| crystal | system | theory | sum of Hf atomic spin populations [electrons] | sum of O atomic spin populations [electrons] | sum of Os atomic spin populations [electrons] |
|---|---|---|---|---|---|
| m-hafnium oxide | hafnium-site osmium, charge state +3, total spin 1/2, approximate point group C1 | PBEsol on HSE06 geometries | 0.02 | 0.42 | 0.56 |